Simulation summary

Compound; System; Theory; Remark; Result
2×1-reconstructed Si(001), otherwise Cl-terminated; reaction Si2H6(g) → SiH3* + SiH3* (dissociative adsorption) at the two atoms of one dimer (bare Si and bare Si), surface cell area 2.36 nm²; transition-state theory on r2SCAN+rVV10; this method missed its lab check on barriers; "log10 of the rate of crossing the barrier in s⁻¹ (from the gas at 1 Torr, per free site, 400 °C) 2.2; log10 of the rate of crossing the barrier in s⁻¹ (from the gas at 1 Torr, per free site, 600 °C) 2.1; log10 of the rate of crossing the barrier in s⁻¹ (from the gas at 1 Torr, per free site, 800 °C) 2.1; log10 of the rate of crossing the barrier in s⁻¹ (from the gas at 1 Torr, per free site, 1000 °C) 2.1; log10 of the rate constant of crossing the barrier in s⁻¹ (from the adsorbed state, 400 °C) 8.4; log10 of the rate constant of crossing the barrier in s⁻¹ (from the adsorbed state, 600 °C) 9.2"
2×1-reconstructed Ge(001), otherwise H-terminated; reaction SiH3Cl(g) → SiH3* + Cl* (dissociative adsorption) at the two atoms of one dimer (bare Ge and bare Ge), surface cell area 2.56 nm²; transition-state theory on HSE06-D3(BJ)//r2SCAN+rVV10 with a ωB97M-V cluster correction; r2SCAN+rVV10 missed its lab check on barriers; "log10 of the rate of crossing the barrier in s⁻¹ (from the gas at 1 Torr, per free site, 300 °C) 1.0; log10 of the rate of crossing the barrier in s⁻¹ (from the gas at 1 Torr, per free site, 400 °C) 1.2; log10 of the rate of crossing the barrier in s⁻¹ (from the gas at 1 Torr, per free site, 500 °C) 1.3; log10 of the rate constant of crossing the barrier in s⁻¹ (from the adsorbed state, 300 °C) 7.3; log10 of the rate constant of crossing the barrier in s⁻¹ (from the adsorbed state, 400 °C) 7.9; log10 of the rate constant of crossing the barrier in s⁻¹ (from the adsorbed state, 500 °C) 8.4"
hydroxylated α-cristobalite SiO2(101) (4.9 OH/nm², single silanols); etch step (*O)3SiBr + H2O(g) → (*O)3Si(OH) + HBr(g) (H2O replacing Br), 1.63 nm² supercell; transition-state theory on RPBE//r2SCAN+rVV10; "r2SCAN+rVV10 missed its lab check on barriers; a higher saddle may lie on the way"; "log10 of the rate of crossing the barrier in s⁻¹ (from the gas at 1 Torr, per free site, 25 °C) -15.3; log10 of the rate of crossing the barrier in s⁻¹ (from the gas at 1 Torr, per free site, 250 °C) -8.3; log10 of the rate of crossing the barrier in s⁻¹ (from the gas at 1 Torr, per free site, 600 °C) -4.4; log10 of the rate constant of crossing the barrier in s⁻¹ (from the adsorbed state, 25 °C) -9.2; log10 of the rate constant of crossing the barrier in s⁻¹ (from the adsorbed state, 250 °C) -0.5"
β-Si3N4(0001) slab whose surface carries 6.0 F atoms and 6.0 NH species per nm²; ligand transfer F* + HCl → Cl* + HF, which hands Cl to a top Si atom (originally bonded to 3 N and 1 F), surface unit cell of 1.50 nm²; transition-state theory on RPBE//r2SCAN+rVV10; r2SCAN+rVV10 missed its lab check on barriers; "log10 of the rate of crossing the barrier in s⁻¹ (from the gas at 1 Torr, per free site, 150 °C) -24.9; log10 of the rate of crossing the barrier in s⁻¹ (from the gas at 1 Torr, per free site, 250 °C) -19.7; log10 of the rate of crossing the barrier in s⁻¹ (from the gas at 1 Torr, per free site, 350 °C) -16.1"